Computed values

Within collision-limit rate theory on ωB97M-V//ωB97X-D3(BJ), the gas-phase ligand exchange MnCp2 + AlCl3 → MnCpCl + AlCpCl2 (remark: not checked against measurements; no saddle was found, and the real rate may be far lower; a ground state's spin is unsure; one step's saddle wasn't found in DFT; the pair may be trapped as a complex) is found to have a log10 of an upper limit on the reaction probability per collision at 100 °C in the high-pressure limit of -0.2, a log10 of an upper limit on the reaction probability per collision at 200 °C in the high-pressure limit of -0.2, a log10 of an upper limit on the reaction probability per collision at 300 °C in the high-pressure limit of -0.2 and a log10 of an upper limit on the reaction probability per collision at 400 °C in the high-pressure limit of -0.2.
Within collision-limit rate theory on ωB97M-V//ωB97X-D3(BJ), the vapor-phase protolysis NiCl2 + CH3CH(CH3)OH -> Ni(CH3CH(CH3)O)Cl + HCl (remark: this method missed its lab check on rates; no saddle was found, and the real rate may be far lower) is found to have a log10 of an upper limit on the reaction probability per collision at 100 °C in the high-pressure limit of -7.4, a log10 of an upper limit on the reaction probability per collision at 200 °C in the high-pressure limit of -5.8, a log10 of an upper limit on the reaction probability per collision at 300 °C in the high-pressure limit of -4.8 and a log10 of an upper limit on the reaction probability per collision at 400 °C in the high-pressure limit of -4.1.
the gas-phase ligand exchange Cu(P(CH3)3)Cp + AlH3 → CuH(P(CH3)3) + AlH2Cp was studied in collision-limit rate theory on ωB97M-V//ωB97X-D3(BJ) (remark: not checked against measurements; no saddle was found, and the real rate may be far lower; one step's saddle wasn't found in DFT), where its log10 of an upper limit on the reaction probability per collision at 200 °C in the high-pressure limit equals -2.6, its log10 of an upper limit on the reaction probability per collision at 300 °C in the high-pressure limit equals -1.9 and its log10 of an upper limit on the reaction probability per collision at 400 °C in the high-pressure limit equals -1.5.
Within collision-limit rate theory on ωB97M-V//ωB97X-D3(BJ), the gas-phase reaction Zr(NH2)F3 + NH3 → Zr(NH2)2F2 + HF (remark: this method missed its lab check on rates; no saddle was found, and the real rate may be far lower) is found to have a log10 of an upper limit on the reaction probability per collision at 100 °C in the high-pressure limit of -16.1, a log10 of an upper limit on the reaction probability per collision at 200 °C in the high-pressure limit of -12.7, a log10 of an upper limit on the reaction probability per collision at 300 °C in the high-pressure limit of -10.5 and a log10 of an upper limit on the reaction probability per collision at 400 °C in the high-pressure limit of -8.9.